First-principles data

compound & symmetry & method & calculated band gap [eV] \\
\hline
cobalt rhodite & Fd$\bar{3}$m, #227 & r2SCAN meta-GGA & 1.02 \\
BaPtP$_{2}$O$_{7}$ & Pnna, #52 & HSE06 hybrid DFT & 4.29 \\
K2Sn2O3 & I213 & G0W0 with spin-orbit coupling & 2.37 \\
HfTi$_{2}$AlB$_{8}$ & P6/mmm, #191 & r2SCAN meta-GGA & 0.00 \\
Ag$_{3}$Ge$_{2}$Si$_{3}$P$_{6}$ & I$\bar{4}$3m, #217 & r2SCAN meta-GGA & 0.65 \\
Ca$_{5}$In$_{2}$P$_{6}$ & Pbam, #55 & HSE06 hybrid DFT & 1.18 \\
Tl$_{6}$Ti$_{2}$O$_{6}$S & C2/m, #12 & r2SCAN meta-GGA & 1.90 \\
ScGeSbTe$_{4}$ & Pnma, #62 & HSE06 hybrid DFT & 0.53 \\